Simulation summary

[optB86b-vdW] NiPdGe in P-62m (remark: doubtful: it includes the strain energy of another functional's geometry): energy of mixing from Pd2Ge and Ni2Ge in the P-62m structure = 89.22 meV/atom